[a learned potential (on structures that it relaxed and DFT didn't)] CZSiS (space group Pnma), ion: Cu, by: vacancy, directions: 1: Cu vacancy migration barrier along the lowest-energy path (machine-learning potential) = 0.92 eV